First-principles data

trigonal Ga₅InN₆ (P3m1, no. 156), +0.5% biaxial strain in the (0001) plane | r2SCAN | effective mass of electrons 0.16 m_e
Pb2SSe (Fd-3m) | PBE (remark: doubtful: the gap is so narrow that the bands may be inverted) | effective mass of electrons 0.11 m_e
orthorhombic beryllium dibromide (Ibam, no. 72) | r2SCAN+D3(BJ) | effective mass of electrons 0.54 m_e
CsCl-type CsAu (Pm-3m) | r2SCAN | effective mass of electrons 0.26 m_e
B5P3As2 (R3m), +3% biaxial strain in the (0001) plane, other dimensions held | GFN1-xTB (tight binding) | effective mass of electrons 0.46 m_e
monoclinic ordered Na₀.₂₅Li₁.₇₅O (Cm, no. 8), +0.5% biaxial strain in the (010) plane | PBE | effective mass of electrons 0.66 m_e
rhombohedral Li₂TaSbO₆ (R3, no. 146), +1.2% biaxial strain in the (11-20) plane | RPBE (remark: doubtful) | effective mass of electrons 0.67 m_e
orthorhombic SiSe2 (Ibam) | PBEsol+D3 (remark: doubtful: it relaxed to a cell whose proportions differ from the given one's by over 8%) | effective mass of electrons 0.48 m_e
cubic caesium lead bromide (Pm-3m, no. 221) | PBE | effective mass of electrons 0.23 m_e
rhombohedral InFe₃O₆ (R3, no. 146) | PBEsol (remark: doubtful) | effective mass of electrons 3.78 m_e
orthorhombic HfSn₂SiO₈ (Cmm2, no. 35), -2.25% uniaxial strain along [010] | PBEsol | effective mass of electrons 0.32 m_e
trigonal InGaAlN₃ (P3m1, no. 156), -2.25% biaxial strain in the (0001) plane | LDA | effective mass of electrons 0.14 m_e
tetragonal yttrium orthotantalate (I-4m2, no. 119), on the lattice of ScTaO4 | PBEsol (remark: doubtful) | effective mass of electrons 0.43 m_e
trigonal ordered W₀.₅Mo₀.₅S₁.₅Se₀.₅ (P3m1, no. 156), -2% biaxial strain in the (0001) plane | rev-vdW-DF2 | effective mass of electrons 0.48 m_e
rock-salt KBr (Fm-3m) | PBE | effective mass of electrons 0.38 m_e; vs measured: electron mass 0.7 m_e (polaron mass, low temperature, cyclotron resonance)
Ruddlesden-Popper Sr₂MnO₄ | PBE (remark: doubtful) | effective mass of electrons 0.38 m_e
hexagonal PbMgSSe (P-6m2, no. 187) | rev-vdW-DF2 | effective mass of electrons 0.40 m_e
trigonal GeBi₂In₂S₇ (P-3m1, no. 164) | LDA | effective mass of electrons 0.27 m_e
orthorhombic ordered W₀.₅Mo₀.₅S₀.₅TeSe₀.₅ (Pmn2₁, no. 31), +3.6% biaxial strain in the (010) plane, other dimensions held | PBE+D3(BJ) | effective mass of electrons 0.64 m_e
hexagonal ScPbPI₂ (P-6m2, no. 187) | LDA | effective mass of electrons 0.81 m_e
rhombohedral Ag₃AsSe₃ (R3c, no. 161), +2.25% biaxial strain in the (0001) plane, other dimensions held | mBJ | effective mass of electrons 0.34 m_e
hexagonal Cs₃AuS (P6₃/mmc, no. 194) | r2SCAN | effective mass of electrons 0.60 m_e
SnSiO4 (F-43m) | PBE | effective mass of electrons 0.48 m_e
tetragonal ordered W₀.₅Mo₀.₅O₃ (P4/n, no. 85), +2% uniaxial strain along [100], other dimensions held | PBEsol | effective mass of electrons 0.24 m_e